{"formula": "Cs2CaMn2Te4", "sg": "C2/m", "case": "on the lattice of Cs2CaCd2Te4", "xc": "HSE", "largest atomic spin magnetic moment [μ_B]": 4.496}